Calculated properties

With r2SCAN, we obtain for monoclinic Cu2HoO4 (C2/c, no. 15) a density of 7.90 g/cm³ and an energy above competing phases of -49 meV/atom. Calculations on triclinic Au2O3Se3S (P1, no. 1) with r²SCAN+rVV10 yield a density of 6.28 g/cm³, an energy above competing phases of 3 meV/atom and a cohesive energy of 3.59 eV/atom. Calculations on orthorhombic Nb4SbS8 (Pmma, no. 51) with r²SCAN+rVV10 yield a volume of 20 Å³/atom. Calculations on monoclinic Ti3B2 (C2/m, no. 12) with r2SCAN yield a formation energy of -0.7 eV/atom. Calculations on a (001)-oriented monoclinic Tc2SBr2Cl4 surface (C2/m, no. 12) with r²SCAN+rVV10 yield a work function of 6.7 eV. Calculations on rhombohedral In2ZnGeN4 (R3m, no. 160) with r2SCAN yield a volume of 12 Å³/atom. With r2SCAN, we obtain for NiBe2 (I4/mmm) a volume of 8 Å³/atom. With r²SCAN0, we obtain for tetragonal CsPO3 (I-4, no. 82) a volume of 18 Å³/atom. Calculations on monoclinic Sn2ZrHfO6 (P21/m, no. 11) with r²SCAN+rVV10 yield a magnetic moment of 0.0 μB/atom. With optB86b-vdW, we obtain for trigonal AlScZn2S5 (P3m1, no. 156) a magnetic moment of 0.0 μB/atom. Calculations on rhombohedral VInF6 (R-3, no. 148) with r2SCAN yield a density of 4.29 g/cm³, an energy above competing phases of 5 meV/atom and a cohesive energy of 4.56 eV/atom. Calculations on tetragonal Ni2Ba3O5 (P4/nmm, no. 129) with r²SCAN+U yield a calculated band gap of 1.9 eV. Calculations on orthorhombic K2TeSe2 (Cmc21, no. 36) with r²SCAN+rVV10 yield a formation energy of -1.0 eV/atom. Calculations on rhombohedral Fe5VSc3 (R-3m, no. 166) with r2SCAN yield a density of 5.69 g/cm³, an energy above competing phases of -7 meV/atom, a cohesive energy of 4.60 eV/atom and a states at Fermi level of 0.39 per eV per atom. Calculations on CuO (Pm-3m) with r²SCAN+U yield a calculated band gap of 0.0 eV. Calculations on orthorhombic NiNaF3 (Pnma, no. 62) with r2SCAN yield a formation energy of -2.6 eV/atom. Calculations on tetragonal FeRbTe2 (I-4m2, no. 119) with r2SCAN yield a volume of 34 Å³/atom. Calculations on LaMnSiO5 (C2/c) with r2SCAN yield a magnetic moment of 0.0 μB/atom. Calculations on orthorhombic Cu2Ti4Ba (Cmcm, no. 63) with r2SCAN yield a density of 4.85 g/cm³, an energy above competing phases of 173 meV/atom, a cohesive energy of 4.01 eV/atom and a states at Fermi level of 0.82 per eV per atom. Calculations on orthorhombic RuGd2O5 (Pnma, no. 62) (double counting: following, bands: pbesol, kelvin: 600) with PBEsol+DMFT at 600 K, paramagnetic yield a gap of the paramagnet by DMFT of 0.0 eV, a paramagnet's largest lasting local moment along one axis by DMFT of 1.63 μB and a largest instantaneous local moment along one axis by DMFT of 2.04 μB. With G0W0@r²SCAN, before the exciton, we obtain for SrBPO5 (P31) a calculated band gap by G0W0, before the exciton of 9.06 eV. Calculations on monoclinic ZnY2SrO5 (P21/c, no. 14) with r2SCAN yield a formation energy of -3.1 eV/atom. Calculations on triclinic IrTiInO5 (P-1, no. 2) with PET-MAD, harmonic, on a structure that the potential relaxed and DFT didn't yield a lowest optical phonon at Γ (negative if imaginary) by a learned potential of 105 cm⁻¹, a highest phonon at Γ without the LO shift by a learned potential of 736 cm⁻¹, a lowest phonon among the waves that double the cell (negative if imaginary) by a learned potential of 57 cm⁻¹, a most imaginary phonon (negative, or 0 if there is none) by a learned potential of 0 cm⁻¹, a top of the phonon spectrum by a learned potential of 771 cm⁻¹ and a mean phonon frequency by a learned potential of 366 cm⁻¹. With r2SCAN, we obtain for orthorhombic CoMnB (Pnma, no. 62) a shear modulus of 129 GPa and a Young's modulus of 319 GPa.